## C13H13AgN4O4S (P-1)
r²SCAN+rVV10 shifted to the HSE06 gap results
onset of direct absorption at 1 per μm: 3.91 eV
calculated onset above band gap: 0.05 eV
onset of direct absorption at 10 per μm: 4.15 eV
direct absorption at 589 nm: 0.00 per μm
efficiency of an ideal solar cell 0.5 μm thick by direct absorption: 0.1 %

## Cs$_6$BrCl$_5$ (C2/m)
r²SCAN+rVV10 shifted to the HSE06 gap results
onset of direct absorption at 1 per μm: 6.01 eV
calculated onset above band gap: 0.08 eV
onset of direct absorption at 10 per μm: 6.55 eV
direct absorption at 589 nm: 0.00 per μm
efficiency of an ideal solar cell 0.5 μm thick by direct absorption: 0.0 %

## SrCuZn(PO$_4$)$_2$ (P$\bar{1}$)
r²SCAN shifted to the HSE06 gap results
onset of direct absorption at 1 per μm: 4.27 eV
calculated onset above band gap: 0.02 eV
onset of direct absorption at 10 per μm: 5.32 eV
direct absorption at 589 nm: 0.00 per μm
efficiency of an ideal solar cell 0.5 μm thick by direct absorption: 0.0 %

## Na4HgI4 (I4/m)
r²SCAN shifted to the HSE06 gap with spin–orbit coupling results
onset of direct absorption at 1 per μm: 4.18 eV
calculated onset above band gap: 0.01 eV
onset of direct absorption at 10 per μm: 4.28 eV
direct absorption at 589 nm: 0.00 per μm
efficiency of an ideal solar cell 0.5 μm thick by direct absorption: 0.0 %

## FrRb$_2$H$_3$ (P$\bar{3}$m1)
r²SCAN+rVV10 shifted to the HSE06 gap results
onset of direct absorption at 1 per μm: 3.29 eV
calculated onset above band gap: 0.06 eV
onset of direct absorption at 10 per μm: 3.72 eV
direct absorption at 589 nm: 0.00 per μm
efficiency of an ideal solar cell 0.5 μm thick by direct absorption: 2.4 %

## CsNa2BN2 (I4/mmm)
r²SCAN shifted to the HSE06 gap results
onset of direct absorption at 1 per μm: 4.84 eV
calculated onset above band gap: 1.27 eV
onset of direct absorption at 10 per μm: 5.15 eV
direct absorption at 589 nm: 0.00 per μm
efficiency of an ideal solar cell 0.5 μm thick by direct absorption: 0.0 %

## MnAl$_2$I$_6$Br$_2$ (C2/m)
r²SCAN+U+rVV10 shifted to the HSE06 gap results
onset of direct absorption at 1 per μm: 4.22 eV
calculated onset above band gap: 0.45 eV
onset of direct absorption at 10 per μm: 4.59 eV
direct absorption at 589 nm: 0.00 per μm
efficiency of an ideal solar cell 0.5 μm thick by direct absorption: 0.0 %

## Na$_6$UO$_6$ (R$\bar{3}$)
r²SCAN shifted to the HSE06 gap results
onset of direct absorption at 1 per μm: 4.38 eV
calculated onset above band gap: 0.16 eV
onset of direct absorption at 10 per μm: 5.19 eV
direct absorption at 589 nm: 0.00 per μm
efficiency of an ideal solar cell 0.5 μm thick by direct absorption: 0.0 %

## KGe$_3$TaO$_9$ (P$\bar{6}$c2)
r²SCAN shifted to the HSE06 gap results
onset of direct absorption at 1 per μm: 5.87 eV
calculated onset above band gap: 0.31 eV
onset of direct absorption at 10 per μm: 6.31 eV
direct absorption at 589 nm: 0.00 per μm
efficiency of an ideal solar cell 0.5 μm thick by direct absorption: 0.0 %

## SrZrTeO$_6$ (P312)
r²SCAN shifted to the HSE06 gap results
onset of direct absorption at 1 per μm: 5.14 eV
calculated onset above band gap: 0.60 eV
onset of direct absorption at 10 per μm: 5.69 eV
direct absorption at 589 nm: 0.00 per μm
efficiency of an ideal solar cell 0.5 μm thick by direct absorption: 0.0 %

## PtInF$_6$ (P$\bar{1}$)
r²SCAN shifted to the HSE06 gap results
onset of direct absorption at 1 per μm: 3.13 eV
calculated onset above band gap: 0.32 eV
onset of direct absorption at 10 per μm: 4.51 eV
direct absorption at 589 nm: 0.00 per μm
efficiency of an ideal solar cell 0.5 μm thick by direct absorption: 3.4 %

## Na$_2$(OH)Cl (P2$_1$/m)
r²SCAN shifted to the HSE06 gap results
onset of direct absorption at 1 per μm: 5.74 eV
calculated onset above band gap: 0.09 eV
onset of direct absorption at 10 per μm: 6.89 eV
direct absorption at 589 nm: 0.00 per μm
efficiency of an ideal solar cell 0.5 μm thick by direct absorption: 0.0 %

## LiCm(CN$_2$)$_2$ (P2$_1$/m)
r²SCAN shifted to the HSE06 gap results
onset of direct absorption at 1 per μm: 4.55 eV
calculated onset above band gap: 0.18 eV
onset of direct absorption at 10 per μm: 4.65 eV
direct absorption at 589 nm: 0.00 per μm
efficiency of an ideal solar cell 0.5 μm thick by direct absorption: 0.0 %

## Tl$_3$IrF$_6$ (Immm)
r²SCAN shifted to the HSE06 gap with spin–orbit coupling results
onset of direct absorption at 1 per μm: 2.92 eV
calculated onset above band gap: 0.11 eV
onset of direct absorption at 10 per μm: 5.71 eV
direct absorption at 589 nm: 0.00 per μm
efficiency of an ideal solar cell 0.5 μm thick by direct absorption: 5.3 %

## KNpO<sub>4</sub>Sr (No. 107)
r²SCAN shifted to the HSE06 gap results
onset of direct absorption at 1 per μm: 3.28 eV
calculated onset above band gap: 0.64 eV
onset of direct absorption at 10 per μm: 5.78 eV
direct absorption at 589 nm: 0.00 per μm
efficiency of an ideal solar cell 0.5 μm thick by direct absorption: 1.8 %

## Ca$_4$CdSe$_5$ (R$\bar{3}$m)
r²SCAN+rVV10 shifted to the HSE06 gap results
onset of direct absorption at 1 per μm: 3.31 eV
calculated onset above band gap: 0.26 eV
onset of direct absorption at 10 per μm: 3.86 eV
direct absorption at 589 nm: 0.00 per μm
efficiency of an ideal solar cell 0.5 μm thick by direct absorption: 2.0 %